Simulation summary

RPBE//rev-vdW-DF2 predicts that CH3* on Al/Cu-terminated θ-CuAl2(101) (remark: the same calculation in rev-vdW-DF2 missed its lab check) has an E_ads (negative if bound) of -1.79 eV and a formation energy relative to CH4(g) and H2(g) of 0.58 eV.
r2SCAN+rVV10 predicts that RuO4 on bare wurtzite-structured ZnO(10-10) (undissociated, 0.75 molecules/nm²) (remark: not checked against measurements; the gap nearly closes, so it's sensitive to the cell and method) has an adsorption energy E_ads (negative = exothermic) of -1.30 eV.
RPBE-D3//r2SCAN+rVV10 gives EtSH adsorbed on β-Si3N4(0001) with 6.0 Cl and 6.0 NH per nm² (undissociated, 0.67 molecules/nm²) (remark: not checked against measurements) an adsorption energy E_ads (negative = exothermic) of -0.28 eV.
RPBE//rev-vdW-DF2 predicts that Ru(Me-amd)2(CO)2 adsorbed on Ru(0001) precovered with 5.7 CO per nm² (1.59 nm² cell, Me-amd: N,N'-dimethylacetamidinate) (remark: the same calculation in rev-vdW-DF2 missed its lab check on clean surfaces) has an E_ads (negative if bound) of 1.27 eV and an E_ads − E_ads(clean surface), positive if weaker of 2.05 eV.